Computed values

- monoclinic Cs-Cd-Zn-Sn compound Cs4CdZnSn2 [C2/m, #12]: DFT-r2SCAN average distance from the Sn site to its 2 nearest neighbors 2.677 Å
- monoclinic Cs-Mg-Cd-Sn compound Cs4MgCdSn2 [C2/m, #12]: DFT-r2SCAN average distance from the Sn site to its 2 nearest neighbors 2.779 Å